Computed values

At the HSE06 on r2SCAN+rVV10 geometries level, the SnSe2/Ga2Se3 heterobilayer with polar α-In2Se3-type Ga2Se3 (1×1 overlayer on a 1×1 polar layer strained to match it, going from the state polarized away from SnSe2 to the state polarized toward it) (remark: not checked against measurements) shows a shift of the SnSe2 valence band maximum relative to that of the polar layer of -1.289 eV, a conduction-band offset shift Δ[Ec(SnSe2) − Ec(polar layer)] of -1.484 eV and a change in the average electrostatic potential at the SnSe2 atoms relative to that at the polar-layer atoms of 1.248 V.
At the rev-vdW-DF2 with spin-orbit coupling level, the WSe2/Ga2Se3 heterobilayer with polar α-In2Se3-type Ga2Se3 (2×2 on √3×√3 cells, rotated by 30°, the polar layer strained to fit, as the polar layer's dipole switches from away from WSe2 to toward it) (remark: not checked against measurements; rough, as the gap is nearly or fully closed) shows a shift of the WSe2 valence band maximum relative to that of the polar layer of -0.932 eV and a change in the average electrostatic potential at the WSe2 atoms relative to that at the polar-layer atoms of 0.932 V.